We ran TASK on interstitial H near the interface of SiO2 on 4H-SiC(1-100) (1.7 Å into the amorphous SiO2 from interface 1, bonded to 1 O at charge +1, bonded to 1 O at charge -1) (remark: one site in one model; its rebonding leaves an atom further out short of a bond; involves a charge that breaks a bond of the interface's own; the H stays a proton, with its electrons on the stack's own atoms; the same calculation in HSE06 missed its lab check) and found that its spacing of the (q/q−1) and (q+1/q) charge transition levels, U_eff = ε(q/q−1) − ε(q+1/q), at q = 0 is 1.16 eV.
We ran r2SCAN on extra O atom at an interstitial site near the amorphous ZrO2/amorphous Al2O3 interface (5.1 Å from interface 2 in a-Al2O3, bonded to 2 O for q = +2 and to 3 Al for q = -2) (remark: one site in one model; the defect moves or rebonds away from this site; its depth differs with its charge; the same calculation in HSE06 missed its lab check) and found that its spacing of the (q/q−1) and (q+1/q) charge transition levels, U_eff = ε(q/q−1) − ε(q+1/q), at q = +1 is -0.22 eV and its spacing of the (q/q−1) and (q+1/q) charge transition levels, U_eff = ε(q/q−1) − ε(q+1/q), at q = 0 is 1.06 eV.
We ran HISS on N replacing O near the interface of an amorphous HfO2 layer on amorphous InGaZn4O7 (interface 2, depth 0.7 Å into a-HfO2, 3 hafnium neighbors) (remark: one site in one model; not converged with the cell's size; the same calculation in HSE06 missed its lab check) and found that its spacing of the (q/q−1) and (q+1/q) charge transition levels, U_eff = ε(q/q−1) − ε(q+1/q), at q = 0 is 0.14 eV.
We ran HSE06 on a Ga vacancy near the interface of HfO2 on GaN(0001) (6.1 Å into the GaN from interface 1, the Ga face, (0001), of GaN against HfO2, at a site bonded to 4 N) (remark: one site in one model; a broken-symmetry spin state; this method missed its lab check) and found that its spacing of the (q/q−1) and (q+1/q) charge transition levels, U_eff = ε(q/q−1) − ε(q+1/q), at q = 0 is 0.62 eV.
We ran TASK on a regular O atom (as a self-trapping site) near the interface of amorphous HfO2 on amorphous In3GaZn2O8 (site in the amorphous In3GaZn2O8 film, 1.3 Å off interface 1, bonds to 1 hafnium and 2 indium) (remark: one site in one model; the same calculation in HSE06 missed its lab check) and found that its spacing of the (q/q−1) and (q+1/q) charge transition levels, U_eff = ε(q/q−1) − ε(q+1/q), at q = +1 is 0.01 eV.
When In replacing Si near the interface of an amorphous SiO2 layer on amorphous InGaZnO4 (interface 2, depth 5.8 Å into a-SiO2, 4 oxygen neighbors) is calculated with HSE06 (remark: one site in one model; involves a charge at which the stack's own anions bond to each other; not converged with the cell's size; this method missed its lab check), the spacing of the (q/q−1) and (q+1/q) charge transition levels, U_eff = ε(q/q−1) − ε(q+1/q), at q = +1 is 0.75 eV and the spacing of the (q/q−1) and (q+1/q) charge transition levels, U_eff = ε(q/q−1) − ε(q+1/q), at q = 0 is -1.16 eV.
When extra O atom at an interstitial site near the amorphous Al2O3/amorphous In3GaZn2O8 interface (5.0 Å from interface 2 in a-Al2O3, coordinated by 2 Al and 1 O in the 0 charge state and by 3 Al in the -2 charge state) is calculated with TASK (remark: one site in one model; its depth differs with its charge; the same calculation in HSE06 missed its lab check), the spacing of the (q/q−1) and (q+1/q) charge transition levels, U_eff = ε(q/q−1) − ε(q+1/q), at q = -1 is -0.64 eV.
We ran HSE06 on V_O near the interface of m-ZrO2 (001) over amorphous SiO2 (interface 2, depth 4.6 Å into a-SiO2, 2 silicon neighbors) (remark: one site in one model; not converged with the cell's size; this method missed its lab check) and found that its spacing of the (q/q−1) and (q+1/q) charge transition levels, U_eff = ε(q/q−1) − ε(q+1/q), at q = +1 is -1.73 eV.
When interstitial hydrogen near the interface of a HfO2 layer on In-terminated InAs(001) (7.1 Å into the InAs from interface 2, the lower cation-terminated (001) face of InAs against HfO2, bonded to 1 As at charge +1, bonded to 1 In at charge -1) is calculated with HSE06 (remark: one site in one model; its depth differs with its charge; this method missed its lab check), the spacing of the (q/q−1) and (q+1/q) charge transition levels, U_eff = ε(q/q−1) − ε(q+1/q), at q = 0 is -0.95 eV.
When the O interstitial at SiO2/polar Al0.25Ga0.75N interfaces (0.4 Å into the amorphous SiO2 from interface 2, the N face, (000-1), of Al0.25Ga0.75N against SiO2, bonded to 1 N + 1 Si at charge +1, bonded to 1 Al + 1 Ga + 1 Si at charge -2) is calculated with HISS (remark: one site in one model; includes a wider rearrangement of the stack; the same calculation in HSE06 missed its lab check), the spacing of the (q/q−1) and (q+1/q) charge transition levels, U_eff = ε(q/q−1) − ε(q+1/q), at q = 0 is 3.11 eV.
When N replacing O near the interface of an amorphous HfO2 layer on amorphous InGa3Zn2O8 (site in the amorphous InGa3Zn2O8 film, 1.5 Å off interface 1, bonds to 2 gallium and 1 hafnium) is calculated with HSE06 (remark: one site in one model; includes a wider rearrangement of the stack; not converged with the cell's size; an unsure charge correction; this method missed its lab check), the spacing of the (q/q−1) and (q+1/q) charge transition levels, U_eff = ε(q/q−1) − ε(q+1/q), at q = +1 is 0.97 eV.
We ran HSE06 on a near-interface Ge vacancy in Al2O3/Ge(001) (7.6 Å inside the Ge from Ge/Al2O3 interface 1 (top (001) face of Ge), site with 4 bonds to Ge) (remark: one site in one model; not converged with the cell's size; this method missed its lab check) and found that its spacing of the (q/q−1) and (q+1/q) charge transition levels, U_eff = ε(q/q−1) − ε(q+1/q), at q = -1 is 0.12 eV.
We ran TASK on H interstitial near the o-HfO2(100)/a-Al2O3 interface (3.5 Å from interface 1 in a-Al2O3, bonded to 1 O for q = +1 and to 2 Al for q = -1) (remark: one site in one model; its depth differs with its charge; the same calculation in HSE06 missed its lab check) and found that its spacing of the (q/q−1) and (q+1/q) charge transition levels, U_eff = ε(q/q−1) − ε(q+1/q), at q = 0 is -3.61 eV.
We ran r2SCAN on a vacant O site near the interface of orthorhombic-phase HfO2(100) on amorphous SiO2 (site in the amorphous SiO2 film, 0.6 Å off interface 1, bonds to 1 hafnium and 1 silicon) (remark: one site in one model; the same calculation in HSE06 missed its lab check) and found that its spacing of the (q/q−1) and (q+1/q) charge transition levels, U_eff = ε(q/q−1) − ε(q+1/q), at q = +1 is -1.23 eV and its spacing of the (q/q−1) and (q+1/q) charge transition levels, U_eff = ε(q/q−1) − ε(q+1/q), at q = 0 is 2.74 eV.
When a Ga vacancy near the interface of SiO2 on GaN(1-100) (6.3 Å into the GaN from interface 1, at a site bonded to 4 N) is calculated with HISS (remark: one site in one model; the defect moves or rebonds away from this site; the same calculation in HSE06 missed its lab check), the spacing of the (q/q−1) and (q+1/q) charge transition levels, U_eff = ε(q/q−1) − ε(q+1/q), at q = +3 is 1.03 eV.
When interstitial oxygen in amorphous indium gallium zinc oxide (In:Ga:Zn = 1:1:4) (site hosting a peroxo group at defect charge 0, one O having Zn and In neighbors at 2.00 and 2.20 Å respectively, its partner two Zn at 1.97 and 1.99 Å) is calculated with HSE06 (remark: a learned potential made the glass; not checked against measurements, and a related check on crystals missed; a single hole may be bound too weakly; one site in one model; includes a lasting rearrangement of the glass; a lower form of another sort isn't counted), the effective electron correlation energy (U) is -0.73 eV.
We ran HISS on extra In atom at an interstitial site near the amorphous Al2O3/amorphous InGa3Zn2O8 interface (host a-Al2O3, depth from interface 2: 4.9 Å, bonded neighbors: 5 O at q = +3, 2 O at q = +1) (remark: one site in one model; includes a wider rearrangement of the stack; the defect moves or rebonds away from this site; the same calculation in HSE06 missed its lab check) and found that its spacing of the (q/q−1) and (q+1/q) charge transition levels, U_eff = ε(q/q−1) − ε(q+1/q), at q = +2 is -0.25 eV.
When V_As near the In0.5Al0.5As/In0.5Ga0.5As(001) interface, with the In0.5Al0.5As pseudomorphic (2.2 Å into In0.5Al0.5As from interface 1, local environment 2 Al + 2 In) is calculated with TASK (remark: one site in one model; the defect moves or rebonds away from this site; includes a wider rearrangement of the stack; not converged with the cell's size; the same calculation in HSE06 missed its lab check), the spacing of the (q/q−1) and (q+1/q) charge transition levels, U_eff = ε(q/q−1) − ε(q+1/q), at q = -2 is -0.30 eV.
When oxygen vacancy near the SiO2/Si(111) interface (interface 1, depth 4.5 Å into a-SiO2, 2 silicon neighbors) is calculated with TASK (remark: one site in one model; the same calculation in HSE06 missed its lab check), the spacing of the (q/q−1) and (q+1/q) charge transition levels, U_eff = ε(q/q−1) − ε(q+1/q), at q = +1 is -1.17 eV.